Simulation summary

## oxygen vacancy near the a-HfO$_2$/a-Al$_2$O$_3$ interface, 0.5 Å into the amorphous Al2O3 from interface 2, at a site bonded to 2 Al + 1 Hf
r2SCAN meta-GGA results
remark: one site in one model; shallow levels aren't counted; a nearby site is lower; a lower state of another sort isn't counted; a lower structure may be missing
stable charge state at the VBM of amorphous HfO$_2$: 2 e
thermodynamically stable charge state for E$_F$ at the a-HfO$_2$ CBM: -2 e

## amorphous In-Ga-Zn oxide (In:Ga:Zn = 2:1:3), In atom (bonded to 5 O at 2.08 to 2.37 Å), defect-free, quenched sample 2
r2SCAN meta-GGA results
remark: such values missed their lab check, which had only other elements; a learned potential made the glass
¹¹⁵In nuclear quadrupole coupling constant (C_Q): -255 MHz
asymmetry parameter η of the electric field gradient tensor: 0.21

## amorphous 2:3:1 indium-gallium-zinc oxide, Ga atom (bonded to 4 O; 3.74 Å from the defect) at an O vacancy holding two H (charge 0; as two H on metals; the missing O was bonded to 1 In and 2 Ga; nearest metals Ga at 1.8 Å, In at 2.1 Å, Ga at 2.5 Å, Zn at 3.3 Å and Ga at 3.4 Å)
r2SCAN meta-GGA results
remark: not checked against measurements; a learned potential made the glass; with the core hole its sign may differ
initial-state contribution to the Ga 1s binding energy shift from the average over Ga atoms in the defect-free film: 0.19 eV
initial-state gallium 1s core-electron binding energy minus that of the same atom without the defect: 0.00 eV

## trigonal Ta$_2$N (No. 162), Li$_{i}$ diffusion
PBEsol on r2SCAN geometries results
remark: not checked against measurements
E$_m$ in the (001) plane: 1.60 eV
3D migration barrier: 1.81 eV
highest saddle-point energy along the Li diffusion path relative to bulk Li: 5.68 eV

## rock-salt Al$_{0.67}$Sc$_{0.33}$N co-doped with 4.17 at.% Ca and 4.17 at.% Si (cation basis), stress-free, one quasi-random Al28Sc16Si2Ca2N48 cell
DFT (PBEsol) results
remark: not checked against measurements
lattice parameter a: 4.242 Å

## H$_2$O/Ni(100), clean surface, coverage 1.04 per nm², intact
vdW-DF2 results
remark: the same calculation in r2SCAN+rVV10 missed its lab check
adsorption energy, negative when adsorption is favourable: -0.27 eV

## 2H-WSe$_2$, Er$_{W}$
r2SCAN+rVV10 with HSE06 band edges results
remark: the carriers may be the host's own; such peaks were too low in GaN; this method missed its lab check on levels
emission peak energy for radiative electron capture in charge state 0: 1.03 eV

## Zr adatom on the Si/Zr-terminated (001) surface of CrB-type ZrSi, ideal cut
RPBE + transition-state theory with r2SCAN vibrations results
remark: the same calculation in r2SCAN missed its lab check on pure metals' adatoms; its lowest form is Zr on Si's site plus Si adatom; this ideal face wouldn't be stable in equilibrium
log10 of the defect diffusion coefficient in cm²/s at 300 °C perpendicular to [100]: -20.9
log10 surface mass diffusivity δD [cm³/s], stoichiometric crystal, across [100], 100 °C: -59.5
log10 surface mass diffusivity δD [cm³/s], stoichiometric crystal, across [100], 300 °C: -41.3
log10 surface mass diffusivity δD [cm³/s], stoichiometric crystal, across [100], 400 °C: -36.3

## B2 YCd (Pm-3m), r2SCAN structure
LAK + Boltzmann transport with a constant relaxation time results
remark: the same calculation in r2SCAN missed its lab check on Hall coefficients for a constant mean free path
ordinary Hall coefficient for ω$_{cτ}$ ≪ 1 at 295 K (R$_H$ < 0 for electrons): 1.63 ×10⁻¹⁰ m³/C

## wurtzite Ga0.75Sc0.25N with Y on 4.17% of the cation sites, stress-free, one quasi-random Ga34Sc12Y2N48 cell, lowest unconstrained path found for polarization reversal in 48 formula units
r2SCAN+rVV10 results
remark: not checked against measurements
barrier height for polarization switching: 86.4 meV per formula unit

## gaseous TiCl(NMe2), name: chloro(dimethylamido)titanium
CCSD(T)//ωB97X-D3(BJ) results
remark: not checked against measurements
vertical IP: 6.83 eV
IP_ad: 6.66 eV

## CCCHCHCC adsorbed on the Mo (110) facet
rev-vdW-DF2 results
net adsorbate charge (Bader partitioning of the electron density): -2.53 e
work function shift on adsorption at 1 adsorbate per 1.12 nm²: -0.19 eV
highest harmonic vibrational frequency of the adsorbate: 3053 1/cm

## amorphous In-Zn oxide (In:Zn = 1:3), H atom (neighbours Zn at 1.63 Å (which has 4 O), Zn at 1.80 Å (3 O), Zn at 1.83 Å (4 O); nearest O at 2.44 and 2.47 Å) at interstitial H (charge -1; as H on metal; nearest metals Zn at 1.6 Å, Zn at 1.8 Å, Zn at 1.8 Å, Zn at 2.5 Å and Zn at 3.3 Å)
LAK on r2SCAN geometries results
remark: such values missed their lab check, which had only other elements; a learned potential made the glass; usually not the lowest form at this charge
NQCC C_Q for ²H: -0.049 MHz
asymmetry parameter η of the electric field gradient tensor: 0.35

## gaseous GeH2, name: germylene
B2GP-PLYP-D3(BJ)//ωB97X-D3(BJ) results
remark: not checked against measurements
IP_ad (cation is a complex of weakly interacting fragments): 8.74 eV
electron affinity at the fixed neutral geometry: 0.99 eV
EA_ad: 1.02 eV
anion VDE: 1.01 eV

## Cu on Ta's site in amorphous Ni50Ta50, mean over sites
RPBE on r2SCAN geometries results
remark: the same calculation in r2SCAN missed its lab check; a learned potential made the glass; only 2 sites gave a value; sites were chosen for an easy hop of the host's atom
vacancy-assisted diffusion activation energy measured from the Ta self-diffusion value (difference of migration barriers, less the binding to the vacancy): 0.35 eV

## the reaction Pt(acac)2(g) + H2(g) → Pt(s) + 2 CH3C(O)CHCCH2(g) + 2 H2O(g), acac: acetylacetonate
ωB97M(2) with measured sublimation enthalpies results
remark: the same calculation in ωB97M-V missed its lab check
enthalpy of reaction at 298 K: 2.03 eV